First-principles data

Task: estimate the a collision-limit estimate on ωB97M-V//PBE0-D3(BJ) result for the gas-phase reaction Si(NMe2)3(OH) → Si(NMe2)2(OH) + NMe2 (remark: not checked against measurements).
Answer: log10 of the upper limit to the high-pressure-limit rate constant (s⁻¹) at 200 °C -26.4, log10 of the upper limit to the high-pressure-limit rate constant (s⁻¹) at 300 °C -18.2 and log10 of the upper limit to the high-pressure-limit rate constant (s⁻¹) at 400 °C -12.5

Task: estimate the HSE result for oxygen vacancy (V_O) close to the interface between amorphous Al2O3 and amorphous SiO2 (d = 1.2 Å from interface 2 into a-Al2O3, local coordination 2 × Al) (remark: one site in one model; a metastable level; this method missed its lab check).
Answer: defect level (+1/0) above EV of a-Al2O3 2.28 eV, EC − Et (+1/0, a-Al2O3) 3.16 eV, defect level (+1/0) above EV of a-SiO2 2.77 eV and EC − Et (+1/0, a-SiO2) 4.71 eV